LaCuBN in No. 129 | r²SCAN | average QTAIM charge of La: 1.71 e | average QTAIM charge of Cu: -0.06 e | average QTAIM charge of B: 0.43 e | average QTAIM charge of N: -2.07 e
Mn2Si4O11 in P-1 | r²SCAN+U | average QTAIM charge of Mn: 1.88 e | average QTAIM charge of Si: 3.34 e | average QTAIM charge of O: -1.56 e
Co₂Cr₃O₁₂ (cobalt chromium oxide) in No. 60 | r²SCAN+U | average QTAIM charge of Co: 1.87 e | average QTAIM charge of Cr: 2.24 e | average QTAIM charge of O: -0.87 e
Nb2RuIr5 in Pbam | r²SCAN | average QTAIM charge of Nb: 1.62 e | average QTAIM charge of Ru: -0.15 e | average QTAIM charge of Ir: -0.62 e
WRhPt₂ intermetallic in No. 119 | r²SCAN | average QTAIM charge of W: 1.30 e | average QTAIM charge of Rh: -0.16 e | average QTAIM charge of Pt: -0.57 e
ScGeSbO₆ in No. 102 | r²SCAN | average QTAIM charge of Sc: 2.15 e | average QTAIM charge of Ge: 2.58 e | average QTAIM charge of Sb: 3.09 e | average QTAIM charge of O: -1.30 e
K4Nb2S11 in Pca21 | r²SCAN+rVV10 | average QTAIM charge of K: 0.84 e | average QTAIM charge of Nb: 1.97 e | average QTAIM charge of S: -0.66 e
NiSbTe in No. 31 | r²SCAN | average QTAIM charge of Ni: -0.08 e | average QTAIM charge of Sb: 0.28 e | average QTAIM charge of Te: -0.20 e
Sr₃Pt₂Zn₃ intermetallic in No. 63 | r²SCAN | average QTAIM charge of Sr: 1.32 e | average QTAIM charge of Pt: -1.58 e | average QTAIM charge of Zn: -0.27 e
BiMnRhO₆ (bismuth manganese rhodium oxide) in No. 102 | r²SCAN+U | average QTAIM charge of Bi: 2.55 e | average QTAIM charge of Mn: 1.99 e | average QTAIM charge of Rh: 1.62 e | average QTAIM charge of O: -1.03 e
Sr₂TiO(AsO₄)₂ in No. 9 | r²SCAN | average QTAIM charge of Sr: 1.70 e | average QTAIM charge of Ti: 2.36 e | average QTAIM charge of As: 2.82 e | average QTAIM charge of O: -1.27 e
FeTaTe₄ (iron tantalum telluride) in No. 12 | r²SCAN+rVV10 | average QTAIM charge of Fe: 0.29 e | average QTAIM charge of Ta: 1.34 e | average QTAIM charge of Te: -0.41 e